First-principles data

B3PW91 run on trigonal silver thioaluminate (AgAlS2) in P3m1 finished: calculated E_g^dir = 3.217 eV; vs measured: AgAlS2 (chalcopyrite, I-42d): band gap = 3.13 eV
mTASK run on delafossite YCuO2 in R-3m, -2.4% biaxial strain in the (10-10) plane finished: calculated E_g^dir = 3.676 eV